Computed values

- O1-NiO2 (space group P-3m1): Meep, on r²SCAN+U+rVV10 with the gap of HSE06 wire grid polarizer contrast ratio at 193 nm 11.4 dB, transmittance of the wire-grid polariser at a wavelength of 193 nm 23 %
- potassium hafnium oxide K4Hf5O12 (space group P-3m1, No. 164), gap: G0W0, wavelength: 193, period: 100, width: 30, height: 150: Meep, on r²SCAN with the gap of G0W0@r²SCAN wire grid polarizer contrast ratio at 193 nm 1.9 dB, transmittance of the wire-grid polariser at a wavelength of 193 nm 87 %